Q: What does LC-ωPBE-D3(BJ)/SMD//B3LYP-D4 with no outer waters give for the aqueous conversion of [MoOF(OH)3(H2O)]⁻ (distorted octahedral, doublet) to [MoOF(OH)3]⁻ (square pyramidal, doublet) (balanced with H2O(l)) (remark: not checked against measurements)?
A: The ΔG° at 25 °C is -18.9 kJ/mol.

Task: estimate the r2SCAN-D4/SMD//B3LYP-D4 with no outer waters result for the aqueous conversion of [WF(OH)5]²⁻ (octahedral, triplet) to [WO2F(OH)]²⁻ (square planar, singlet) (balanced with H2O(l)) (remark: not checked against measurements).
Answer: ΔG° at 25 °C -0.1 kJ/mol

Q: What does LC-ωPBE-D3(BJ)/SMD//B3LYP-D4 with no outer waters give for the aqueous conversion of [Mn(NO3)2(H2O)4] (pentagonal bipyramidal, sextet, ligand bound by 3 O) to [Mn(NO3)2(H2O)2] (octahedral, sextet, ligand bound by 4 O) (balanced by liquid water; ligand, in any protonation state: nitrate) (remark: not checked against measurements)?
A: The ΔG° at 25 °C is 0.5 kJ/mol.

Task: estimate the PBE0-D3(BJ)/SMD//B3LYP-D4 with no outer waters result for the aqueous conversion of [Fe(C4H4O6)(OH)(H2O)3]⁻ (distorted trigonal bipyramidal, quintet, ligand bound by 1 carboxyl O, protonated at alcohol O ×2) to [Fe(C4H4O6)(OH)(H2O)2]⁻ (octahedral, quintet, ligand bound by 2 alcohol OH and 1 carboxyl O, protonated at coordinated alcohol O ×2) (balanced by liquid water; ligand, in any protonation state: L-tartrate) (remark: not checked against measurements).
Answer: ΔG° at 25 °C 6.4 kJ/mol

Q: What does ωB97M-V/SMD//B3LYP-D4 with no outer waters give for the aqueous conversion of [Cd(C4H4O6)(OH)(H2O)2]⁻ (distorted octahedral, singlet, ligand bound by 2 alcohol OH and 1 carboxyl O, protonated at coordinated alcohol O ×2) to [Cd(C4H3O6)(H2O)4]⁻ (trigonal prismatic, singlet, ligand bound by 1 alcohol O and 1 carboxyl O, protonated at alcohol O) (balanced by liquid water; ligand, in any protonation state: L-tartrate) (remark: not checked against measurements)?
A: The ΔG° at 25 °C is 6.8 kJ/mol.

Task: estimate the ωB97M-V/SMD//B3LYP-D4 with 12 explicit outer waters and a learned potential's vibrations result for the aqueous conversion of [Co(C3H4N2)3(H2O)3]²⁺ (octahedral, quartet, ligand bound by 3 ring N, protonated at ring N ×3) to [Co(C3H4N2)3(H2O)3]²⁺ (octahedral, doublet, ligand bound by 3 ring N, protonated at ring N ×3) (ligand, in any protonation state: imidazole) (remark: not checked against measurements; unsure by about 10 kJ/mol).
Answer: ΔG° at 25 °C 35.0 kJ/mol

Task: estimate the ωB97M-V/SMD//B3LYP-D4 with no outer waters result for the aqueous conversion of [VO(C6H6O7)(OH)(H2O)] (distorted octahedral, singlet, ligand bound by 1 alcohol O and 2 carboxyl O, protonated at carboxyl O ×2) to [VO(C6H7O7)(OH)2] (octahedral, singlet, ligand bound by 1 alcohol OH and 2 carboxyl O, protonated at carboxyl O ×2 and coordinated alcohol O) (balanced by liquid water; ligand, in any protonation state: citrate) (remark: not checked against measurements).
Answer: ΔG° at 25 °C 7.6 kJ/mol

Task: estimate the PBE0-D3(BJ)/SMD//B3LYP-D4 with no outer waters result for the aqueous conversion of [CeBr(H2O)8]³⁺ (tricapped trigonal prismatic, singlet) to [CeBr(H2O)7]³⁺ (square antiprismatic, singlet) (balanced with H2O(l)) (remark: not checked against measurements).
Answer: ΔG° at 25 °C -3.0 kJ/mol

Q: What does r2SCAN-D4/SMD//B3LYP-D4 with no outer waters give for the aqueous conversion of [Fe(C2H8N2)3]³⁺ (octahedral, doublet, ligand bound by 6 amine N) to [Fe(C2H8N2)3]³⁺ (octahedral, sextet, ligand bound by 6 amine N) (ligand, in any protonation state: ethylenediamine) (remark: not checked against measurements)?
A: The ΔG° at 25 °C is 35.7 kJ/mol.

Task: estimate the LC-ωPBE-D3(BJ)/SMD//B3LYP-D4 with no outer waters result for the aqueous conversion of [CuF(H2O)5]²⁺ (octahedral, triplet) to [CuF(H2O)5]²⁺ (octahedral, singlet) (remark: not checked against measurements).
Answer: ΔG° at 25 °C 63.9 kJ/mol

Task: estimate the ωB97M-V/SMD//B3LYP-D4 with no outer waters result for the aqueous conversion of [Co(C5H7NO4)(H2O)3] (octahedral, quartet, ligand bound by 1 amine N and 2 carboxyl O) to [Co(C5H7NO4)(H2O)5] (octahedral, quartet, ligand bound by 1 carboxyl O) (balanced by liquid water; ligand, in any protonation state: L-glutamate) (remark: not checked against measurements).
Answer: ΔG° at 25 °C 37.6 kJ/mol

Task: estimate the ωB97M-V/SMD//B3LYP-D4 with no outer waters result for the aqueous conversion of [Co(C2H6NO)(H2O)4]²⁺ (octahedral, singlet, ligand bound by 1 alcohol O and 1 amine N) to [Co(C2H7NO)(OH)(H2O)3]²⁺ (octahedral, singlet, ligand bound by 1 alcohol OH and 1 amine N, protonated at coordinated alcohol O) (balanced by liquid water; ligand, in any protonation state: ethanolamine) (remark: not checked against measurements).
Answer: ΔG° at 25 °C 2.9 kJ/mol

Q: What does r2SCAN-D4/SMD//B3LYP-D4 with no outer waters give for the aqueous conversion of [Co(NO3)2(H2O)4]⁺ (octahedral, singlet, ligand bound by 2 O) to [Co(NO3)2(H2O)3]⁺ (octahedral, singlet, ligand bound by 3 O) (balanced by liquid water; ligand, in any protonation state: nitrate) (remark: not checked against measurements)?
A: The ΔG° at 25 °C is 7.2 kJ/mol.

Q: What does r2SCAN-D4/SMD//B3LYP-D4 with no outer waters give for the aqueous conversion of [Sn(C3H2O4)2]²⁻ (seesaw, singlet, ligand bound by 4 carboxyl O) to [Sn(C3H2O4)2(H2O)]²⁻ (seesaw, singlet, ligand bound by 3 carboxyl O) (balanced by liquid water; ligand, in any protonation state: malonate) (remark: not checked against measurements)?
A: The ΔG° at 25 °C is 22.6 kJ/mol.

Q: What does r2SCAN-D4/SMD//B3LYP-D4 with no outer waters give for the aqueous conversion of [Ca(C6H5O2)(H2O)5]⁺ (pentagonal bipyramidal, singlet, ligand bound by 1 phenolic O and 1 phenolic OH, protonated at coordinated phenolic O) to [Ca(C6H5O2)(H2O)4]⁺ (octahedral, singlet, ligand bound by 1 phenolic O and 1 phenolic OH, protonated at coordinated phenolic O) (balanced by liquid water; ligand, in any protonation state: catecholate) (remark: not checked against measurements)?
A: The ΔG° at 25 °C is 9.7 kJ/mol.

Q: What does LC-ωPBE-D3(BJ)/SMD//B3LYP-D4 with no outer waters give for the aqueous conversion of [Au(C2HO4)(H2O)3]²⁺ (square planar, singlet, ligand bound by 1 carboxyl O, protonated at carboxyl O) to [Au(C2H2O4)(OH)(H2O)2]²⁺ (square planar, singlet, ligand bound by 1 carboxyl O, protonated at carboxyl O ×2) (balanced by liquid water; ligand, in any protonation state: oxalate) (remark: not checked against measurements)?
A: The ΔG° at 25 °C is 3.0 kJ/mol.

Task: estimate the r2SCAN-D4/SMD//B3LYP-D4 with no outer waters result for the aqueous conversion of [Hf(C7H4O3)(OH)2(H2O)3] (distorted capped trigonal prismatic, singlet, ligand bound by 1 carboxyl O and 1 phenolic O) to [Hf(C7H5O3)(OH)3(H2O)] (octahedral, singlet, ligand bound by 2 carboxyl O, protonated at phenolic O) (balanced by liquid water; ligand, in any protonation state: salicylate) (remark: not checked against measurements).
Answer: ΔG° at 25 °C -1.3 kJ/mol

Task: estimate the LC-ωPBE-D3(BJ)/SMD//B3LYP-D4 with no outer waters result for the aqueous conversion of [Ce(C4H5NO4)(H2O)6]⁺ (tricapped trigonal prismatic, doublet, ligand bound by 1 amine N and 2 carboxyl O) to [Ce(C4H6NO4)(OH)(H2O)6]⁺ (square antiprismatic, doublet, ligand bound by 1 carboxyl O, protonated at amine N) (balanced by liquid water; ligand, in any protonation state: L-aspartate) (remark: not checked against measurements).
Answer: ΔG° at 25 °C 33.9 kJ/mol

Task: estimate the ωB97M-V/SMD//B3LYP-D4 with 12 explicit outer waters and a learned potential's vibrations result for the aqueous conversion of [MoO(C3H2O4)(OH)(H2O)2] (octahedral, doublet, ligand bound by 2 carboxyl O) to [MoO(C3H3O4)(OH)2(H2O)2] (octahedral, doublet, ligand bound by 1 carboxyl O, protonated at carboxyl O) (balanced by liquid water; ligand, in any protonation state: malonate) (remark: not checked against measurements; unsure by about 10 kJ/mol).
Answer: ΔG° at 25 °C 17.0 kJ/mol

Q: What does LC-ωPBE-D3(BJ)/SMD//B3LYP-D4 with no outer waters give for the aqueous conversion of [Mo(HPO4)(H2O)5]⁺ (octahedral, quartet, ligand bound by 1 phosphoryl O, protonated at phosphoryl O) to [Mo(H2PO4)(OH)(H2O)4]⁺ (octahedral, quartet, ligand bound by 1 phosphoryl O, protonated at phosphoryl O ×2) (balanced by liquid water; ligand, in any protonation state: phosphate) (remark: not checked against measurements)?
A: The ΔG° at 25 °C is 1.4 kJ/mol.

Q: What does ωB97M-V/SMD//B3LYP-D4 with no outer waters give for the aqueous conversion of [Ti(C6H4O2)2(OH)2]²⁻ (distorted octahedral, singlet, ligand bound by 4 phenolic O) to [TiO(C6H4O2)2]²⁻ (square pyramidal, singlet, ligand bound by 4 phenolic O) (balanced by liquid water; ligand, in any protonation state: catecholate) (remark: not checked against measurements)?
A: The ΔG° at 25 °C is 11.1 kJ/mol.

Q: What does PBE0-D3(BJ)/SMD//B3LYP-D4 with no outer waters give for the aqueous conversion of [TiO(C2H4O2)(OH)2]²⁻ (distorted square pyramidal, singlet, ligand bound by 2 alcohol O) to [TiO(C2H5O2)(OH)3]²⁻ (square pyramidal, singlet, ligand bound by 1 alcohol O, protonated at alcohol O) (balanced by liquid water; ligand, in any protonation state: ethylene glycol) (remark: not checked against measurements)?
A: The ΔG° at 25 °C is 10.7 kJ/mol.

Task: estimate the r2SCAN-D4/SMD//B3LYP-D4 with no outer waters result for the aqueous conversion of [Co(C6H6NO6)(H2O)2]⁻ (distorted octahedral, quartet, ligand bound by 1 amine N and 3 carboxyl O) to [Co(C6H6NO6)(H2O)]⁻ (trigonal bipyramidal, quartet, ligand bound by 1 amine N and 3 carboxyl O) (balanced by liquid water; ligand, in any protonation state: nitrilotriacetate) (remark: not checked against measurements).
Answer: ΔG° at 25 °C -6.5 kJ/mol

Q: What does LC-ωPBE-D3(BJ)/SMD//B3LYP-D4 with no outer waters give for the aqueous conversion of [Y(NH2O)(H2O)6]²⁺ (distorted dodecahedral, singlet, ligand bound by 1 O on N and 1 amine N) to [Y(NH2OH)(OH)(H2O)6]²⁺ (dodecahedral, singlet, ligand bound by 1 O on N, protonated at amine N) (balanced by liquid water; ligand, in any protonation state: hydroxylamine) (remark: not checked against measurements)?
A: The ΔG° at 25 °C is 10.5 kJ/mol.